Simulation summary

[HSE06 on r²SCAN geometries] a-InGaZnO4 obtained at a quenching rate of 270 K ps⁻¹, In atom (bonded to 6 O; 3.93 Å from the defect) at an O vacancy (charge 0; the missing O was bonded to 1 In, 1 Ga and 2 Zn; nearest metals Ga at 1.5 Å, In at 1.9 Å, Zn at 2.2 Å, Zn at 2.5 Å and In at 3.5 Å) (remark: such values missed their lab check, which had only other elements; a learned potential made the glass): ¹¹⁵In nuclear quadrupole coupling constant (C_Q) = 157 MHz